Computed values

Calculations on Sc4Ga3AlN8 in Cm with WC yield a direction-averaged hole mass m$_h$ (harmonic mean) of 0.617 m_0.
Calculations on Ca$_4$Se$_3$O in Pm$\bar{3}$m with GGA-PBEsol yield a direction-averaged hole mass m$_h$ (harmonic mean) of 0.561 m_0, a G$_{VRH}$ of 39.05 GPa, a modulus of elasticity (Hill average) of 95.53 GPa, a largest normal-mode wavenumber at the simulation cell's Brillouin-zone center of 256.0 cm^-1, a Hill-averaged Poisson ratio of 0.223 and a longitudinal wave speed c$_L$ in a polycrystal of 5.416 km s⁻¹.
Calculations on VCoSi (vanadium cobalt silicide) in F$\bar{4}$3m with LDA yield a direction-averaged hole mass m$_h$ (harmonic mean) of 0.662 m_0.
With PBE+D2, we obtain for InAlS$_3$ (indium aluminum sulfide) in R32 a direction-averaged hole mass m$_h$ (harmonic mean) of 0.668 m_0.
Calculations on GeLuScTiO$_6$ in R3 with RPBE yield a direction-averaged hole mass m$_h$ (harmonic mean) of 4.175 m_0.
Calculations on In$_5$GaTe$_3$Se$_3$ in Cm with r2SCAN+D3(BJ) yield a direction-averaged hole mass m$_h$ (harmonic mean) of 0.213 m_0.
With GLLB-SC, we obtain for a sheet of ZrSn$_2$S$_6$ (zirconium tin sulfide) in C2/m (2-layer stack) a direction-averaged hole mass m$_h$ (harmonic mean) of 0.470 m_0.
With revPBE, we obtain for Li$_3$Al$_2$GaO$_6$ (lithium aluminum gallium oxide) in C2/m a direction-averaged hole mass m$_h$ (harmonic mean) of 1.427 m_0, a G$_{VRH}$ of 82.13 GPa, a modulus of elasticity (Hill average) of 203.1 GPa, a largest normal-mode wavenumber at the simulation cell's Brillouin-zone center of 640.8 cm^-1, an energy of mixing ΔE$_{mix}$ (reference states: LiAlO$_2$ and LiGaO$_2$, both in space group R$\bar{3}$m) of 7.651 meV/atom and a Hill-averaged Poisson ratio of 0.236.
With GGA-PBEsol, we obtain for LuTaO$_4$ (lutetium tantalum oxide) in P2/c (remark: doubtful) a direction-averaged hole mass m$_h$ (harmonic mean) of 2.015 m_0.
With PBE+D3(BJ), we obtain for HfTiCl8 in P2 (remark: doubtful) a direction-averaged hole mass m$_h$ (harmonic mean) of 1.904 m_0.
With GGA-PBE, we obtain for In4AlP2As3 in C2 a direction-averaged hole mass m$_h$ (harmonic mean) of 0.118 m_0.
With GGA-PBE, we obtain for PtPdSe$_2$S$_2$ in P2$_1$/c (remark: doubtful: the gap is so narrow that the bands may be inverted) a direction-averaged hole mass m$_h$ (harmonic mean) of 0.537 m_0.
With WC, we obtain for Hf2ZrTiO8 in I-4 a direction-averaged hole mass m$_h$ (harmonic mean) of 1.565 m_0.
Calculations on Y4S3O3 in Pnc2 with LDA yield a direction-averaged hole mass m$_h$ (harmonic mean) of 1.329 m_0.
With GGA-PBE, we obtain for ordered CsSnCl$_{1.5}$Br$_{1.5}$ in Amm2 a direction-averaged hole mass m$_h$ (harmonic mean) of 0.165 m_0.
Calculations on a sheet of Sb4Se3Te3 in Pm (1 layer) with r2SCAN+D4 yield a direction-averaged hole mass m$_h$ (harmonic mean) of 0.470 m_0.